Calculated properties

compound & system & functional & remark & atoms-in-molecules (AIM) charge on O in the ground state [e] \\
\hline
bare m-HfO₂(001) surface & O atom (bonded to Ru) of intact adsorbed RuO4, coverage 0.95 per nm² & r2SCAN on r2SCAN+rVV10 geometries & the surface is metastable, as it has a lower form; a bond of the surface opens & -0.51 \\